First-principles data

- TaW2Co2NiB3 (Pnma), (012)-oriented surface, spin polarisation off: r²SCAN work function 4.74 eV
- GdAg14Cd6GaSn6Te14Se14 (P1): r2SCAN+rVV10 bulk modulus 43 GPa
- Ba3Ga2N4 (Pnna): r2SCAN+rVV10 formation energy -0.79 eV per atom
- RbHfAsSe (Pmmn): r²SCAN shear modulus 13 GPa, Young's modulus 35 GPa
- BaPtSb (P63/mmc), (11-24) surface: r²SCAN surface energy 0.68 J/m²
- GeS (P2_1/c): r2SCAN+rVV10 net magnetic moment 0.00 μB per atom
- Sr2AlCrO5 (Ima2), ion: Cu, by: interstitial, directions: 1: a search for hops corrected in HSE06 (with a learned potential, which alone relaxed some or all structures) migration barrier for interstitial Cu along the easiest path, by HSE06 0.93 eV
- MgBeTe2 (Pna2_1): r2SCAN+rVV10 bulk modulus 48 GPa
- SrLa6Mn4Fe3GaO24 (R3): HSE volume 11.6 Å³ per atom
- Cs2Sn2S3 (P6_3/mmc): r2SCAN+rVV10 computed band gap 2.19 eV
- antifluorite Rb2Se (Fm-3m), As on the Se site (AsSe): the study of a defect (r2SCAN, against HSE06's band edges) defect's formation energy in mid-gap, under the growth that favours it 0.65 eV, peak energy of the acceptor's emission 1.67 eV, defect's classical barrier to capture 1.80 eV
- K2ZrO2(O2) (Pbcn): r²SCAN depth of the self-trapped hole's level 3.10 eV, hole self-trapping energy 1.54 eV, depth of the level of a hole self-trapped on O 3.10 eV
- Ti3B27O9N25 (P1): HSE computed band gap 1.87 eV
- TlScHf2S6 (P-31m), neutral S vacancy defect (VS): r²SCAN change of the net moment by a vacancy 0.00 μB
- MgSc8(SH)6Se2S8 (C2), (20-1)-oriented surface: r²SCAN surface energy 0.49 J/m²
- CaAl2SiN4 (P2_1): r²SCAN net magnetic moment 0.00 μB per atom
- Sc2GeTe4 (C2/m): r2SCAN+rVV10 bulk modulus 43 GPa
- Cu12Ga (R-3), slab: large: r²SCAN adsorption energy of H by r2SCAN -0.36 eV, adsorption energy of S by r2SCAN -1.39 eV, adsorption energy of H less that of S by r2SCAN 1.02 eV
- SrO (R-3m), (01-12)-oriented surface: r²SCAN (remark: on (01−12), C next to Sr, H to O and Sr) barrier to splitting gaseous CH4 in r2SCAN 0.28 eV, barrier to splitting adsorbed CH4 in r2SCAN 0.50 eV, transition-state energy for splitting CH4 in r2SCAN 0.28 eV
- PtTcP8F24 (P-43m): HSE computed band gap 2.32 eV
- AgInSeS (I212121): HSEsol volume 25.4 Å³ per atom
- MgRh2S4 (Fd-3m): r2SCAN+rVV10 shear modulus 37 GPa, Young's modulus 101 GPa
- M'-LuTaO4: HSE computed band gap 5.78 eV
- TaWMo (P4/nmm), dilute Cu impurity: r²SCAN heat of solution of Cu 1.80 eV, heat of solution of Cu at saturation 1.80 eV, change of volume by one atom of Cu -1.9 Å³, excess of the heat at saturation over that from the element 0.00 eV